When Ag2CuSiTe4 (No. 121) is calculated with MS2 (remark: doubtful: it includes the strain energy of another functional's geometry), the formation energy is 0.00 eV per atom.
We ran rev-vdW-DF2 on Hf3SnS5Te3 (No. 156) and found that its formation energy is -1.11 eV per atom.
We ran r2SCAN+SOC on ScTiNb2Si2 (No. 46) (remark: doubtful: it includes the strain energy of another functional's geometry) and found that its formation energy is -0.63 eV per atom.
When Pb3Cd2S2Te3 (No. 8) is calculated with TM (remark: doubtful: it includes the strain energy of another functional's geometry), the formation energy is -0.41 eV per atom.